Calculated properties

HfO2(-111) (monoclinic, hydroxylated, terminal OH 2.3/nm², bridging OH 2.3/nm²), band of the O-H stretch of hydrogen-bonded OH bonded to two Hf (the lower in wavenumber of 2 such; one mode per cell) at the reacting site after the step O-H* + Si(nPr)Cl3 → O-Si(nPr)Cl2* + HCl, 1.3 nm² cell by PBEsol (remark: not checked against measurements; the product may have lower forms; rough, from few k-points) => IR intensity per cell summed over both in-plane directions 2400 km/mol
bare Ge(100), with buckled dimers (p(2×2)), band of the rock of CH2 bonded to C and N (mixed with the rock of CH3 bonded to C; the lower in wavenumber of 2 such; 4 modes per cell) at the reacting site after the step Hf(NEtMe)4 → Hf(NEtMe)3* + NEtMe*, 1.3 nm² cell by PBEsol (remark: not checked against measurements; another conformer than in r2SCAN+rVV10; the product may have lower forms) => absolute IR intensity A per cell (E-field perpendicular to the surface) 0.5 km/mol
α-cristobalite SiO2(101) surface with 4.9 single silanol groups per nm², band of the O-C stretch of CH3 bonded to O (mixed with the bend of CH bonded to two C and Hf; 2 modes per cell) at the reacting site after the step O-H* + Hf(MeCp)2Me(OMe) → O-Hf(MeCp)2(OMe)* + CH4, 1.6 nm² cell by r2SCAN+rVV10 (remark: not checked against measurements; the product may have lower forms) => absolute IR intensity A per cell (E-field perpendicular to the surface) 18 km/mol
hydroxyl-terminated MgO(111) (bridging OH, 13.1 nm⁻²), band of the Hf-O stretch of O bonded to Hf and three Mg (mixed with the Mg-O stretch of O bonded to Hf and three Mg; one mode per cell) at the reacting site after the step O-H* + Hf(NMe2)4 → O-Hf(NMe2)3* + HNMe2, 0.9 nm² cell by PBEsol (remark: not checked against measurements; the product may have lower forms; rough, from few k-points) => IR intensity per cell summed over both in-plane directions 81 km/mol
amorphous InGaZnO4 surface carrying 6.9 × 10¹⁴ OH/cm², band of the rock of CH3 bonded to Si (mixed with the antisymmetric Si-C stretch of CH3 bonded to Si; the 2nd highest in wavenumber of 3 such; 2 modes per cell) at the reacting site after the step O-H* + SiMe3(NMe2) → O-SiMe3* + HNMe2, 1.2 nm² cell by PBEsol (remark: not checked against measurements; one small patch, and a learned potential made the glass; the product may have lower forms; rough, from few k-points) => IR intensity per cell summed over both in-plane directions 31 km/mol
bare C-type (bixbyite) In2O3(111), band of the antisymmetric Mo-O stretch of O bonded to In and Mo (2 modes per cell) at the reacting site after the step MoO2Cl2 → MoO2Cl* + Cl*, 1.8 nm² cell by PBEsol (remark: not checked against measurements; other bonds also changed, which the equation doesn't show; the product may have lower forms) => absolute IR intensity A per cell (E-field perpendicular to the surface) 0.6 km/mol
β-Si3N4(0001) with 6.0 NH2 and 6.0 NH per nm², band of the N-H stretch of hydrogen-bonded NH bonded to two Si (the lower in wavenumber of 2 such; one mode per cell) at the reacting site after the step N-H* + SiHCl3 → N-SiHCl2* + HCl, 1.5 nm² cell by r2SCAN+rVV10 (remark: not checked against measurements; the product may have lower forms) => absolute IR intensity A per cell (E-field perpendicular to the surface) 73 km/mol
Si0.5Ge0.5(100) with OH on the Si atom and H on the Ge atom of every dimer, alternating sides along the row, band of the bend of GeH bonded to three Si (2 modes per cell) at the reacting site after the step O-H* + SiMe3(NMe2) → O-SiMe3* + HNMe2, 1.2 nm² cell by r2SCAN+rVV10 (remark: not checked against measurements; one random arrangement of the alloy; the product may have lower forms) => absolute IR intensity A per cell (E-field perpendicular to the surface) 1.1 km/mol
bare Mo(110), band of the bend of CH bonded to two C and two Mo (mixed with the C-C stretch of CH bonded to two C and two Mo; the 6th highest in wavenumber of 7 such; 4 modes per cell) at the reacting site before the step C5H5* + H* → CpH (earlier: CpH dissociates at a bond to H), 1.1 nm² cell by rev-vdW-DF2 (remark: not checked against measurements) => absolute IR intensity A per cell (E-field perpendicular to the surface) 1.4 km/mol
(2×1)-reconstructed Si(100) surface with each dimer capped by one OH and one H and all OH on the same side of the row, band of the symmetric Mo-O stretch of O bonded to Mo and Si (mixed with the Si-O stretch of O bonded to Mo and Si; one mode per cell) at the reacting site after the step O-H* + O-MoO2Cl* → (O)2MoO2* + HCl (earlier: MoO2Cl2 binds at O-H and loses Cl as HCl), 1.2 nm² cell by r2SCAN+rVV10 (remark: not checked against measurements; the product may have lower forms) => absolute IR intensity A per cell (E-field perpendicular to the surface) 1.0 km/mol
pristine W(110) slab, band of the bend of CH bonded to two C and W (mixed with the C-C stretch of CH bonded to two C and W; the 7th highest in wavenumber of 7 such; 3 modes per cell) at the reacting site after the step aniline → NHPh* + H* (aniline dissociates at a bond to H), 1.1 nm² cell by PBEsol (remark: not checked against measurements; the product may have lower forms) => absolute IR intensity A per cell (E-field perpendicular to the surface) 4.9 km/mol
fluorinated monoclinic ZrO2(-111), with 18.0 F per nm², band of the antisymmetric Zr-F stretch of F bonded to three Zr (mixed with the Zr-F stretch of F bonded to two Zr; one mode per cell), 1.3 nm² cell by rev-vdW-DF2 (remark: not checked against measurements) => absolute IR intensity A per cell (E-field perpendicular to the surface) 3.5 km/mol
pristine Ir(111) slab, band of the Si-Cl stretch of Cl bonded to Ir and Si (mixed with the bend of IrH bonded to 9 Ir and Si; symmetric Ir-Si stretch of SiH bonded to Cl and two Ir; the lower in wavenumber of 2 such; one mode per cell) at the reacting site before the step SiH2Cl* → SiH2* + Cl* (earlier: SiH2Cl2 dissociates at its bond to Cl), 1.0 nm² cell by rev-vdW-DF2 (remark: not checked against measurements; one H had left the Si atom beforehand, which the equation doesn't show) => absolute IR intensity A per cell (E-field perpendicular to the surface) 0.0 km/mol
saturated AlN(10-10) with one Al–NH2 bond per topmost Al and one N–H bond per topmost N, band of the N-C stretch of CH3 bonded to N (mixed with the C-C stretch of CH3 bonded to C; the 3rd highest in wavenumber of 3 such; 2 modes per cell) at the reacting site after the step N-H* + Hf(NEtMe)4 → N-Hf(NEtMe)3* + HNEtMe, 0.9 nm² cell by PBEsol (remark: not checked against measurements; the product may have lower forms) => absolute IR intensity A per cell (E-field perpendicular to the surface) 6.1 km/mol
clean Si0.25Ge0.75(001)-2×1 slab, band of the scissor of PH2 bonded to Si (one mode per cell) at the reacting site after the step PH3(g) → PH2* + H* (at the two atoms of one dimer (bare Si and bare Si)), 2.5 nm² cell by rev-vdW-DF2 (remark: not checked against measurements; the product may have lower forms) => absolute IR intensity A per cell (E-field perpendicular to the surface) 2.2 km/mol
amorphous Al2O3 surface carrying 7.2 × 10¹⁴ OH/cm², band of the Al-O stretch of OH bonded to Al (one mode per cell) at the reacting site after the step O-H* + HfCl4 → O-HfCl3* + HCl, 1.1 nm² cell by PBEsol (remark: not checked against measurements; one small patch, and a learned potential made the glass; other bonds also changed, which the equation doesn't show; the product may have lower forms; rough, from few k-points) => IR intensity per cell summed over both in-plane directions 56 km/mol
bare β-Ga2O3(010), band of the antisymmetric Mo-O stretch of O bonded to Ga and Mo (mixed with the Ga-O stretch of O bonded to Ga and Mo; one mode per cell) at the reacting site after the step MoO2Cl2 → MoO2Cl* + Cl*, 1.4 nm² cell by PBEsol (remark: not checked against measurements; other bonds also changed, which the equation doesn't show; the product may have lower forms) => absolute IR intensity A per cell (E-field perpendicular to the surface) 14 km/mol
Ru(0001) covered by a quarter monolayer of hcp-hollow O in a (2×2) structure, band of the antisymmetric C-H stretch of CH3 bonded to three Ru (one mode per cell) at the reacting site after the step AlMe3 → AlMe2* + Me*, 1.0 nm² cell by r2SCAN+rVV10 (remark: not checked against measurements; the product may have lower forms) => absolute IR intensity A per cell (E-field perpendicular to the surface) 0.0 km/mol
H2S/zb-ZnS(110) (one molecule per top-layer Zn, 1/3 dissociated into SH and H), band of the rock of SH2 bonded to Zn (the lower in wavenumber of 2 such; 2 modes per cell) at the reacting site after the step S-H* + MoO2Cl2 → S-MoO2Cl* + HCl, 1.2 nm² cell by PBEsol (remark: not checked against measurements; the product may have lower forms; rough, from few k-points) => IR intensity per cell summed over both in-plane directions 25 km/mol
NH2/OH/NH-terminated amorphous Si2N2O (1.7, 3.4 and 3.4 groups/nm², respectively), band of the bend of OH bonded to Si (mixed with the rock of NH2 bonded to Si; antisymmetric Si-N stretch of NH bonded to two Si; the 3rd highest in wavenumber of 3 such; one mode per cell), 1.2 nm² cell by rev-vdW-DF2 (remark: not checked against measurements; one small patch, and a learned potential made the glass) => absolute IR intensity A per cell (E-field perpendicular to the surface) 0.4 km/mol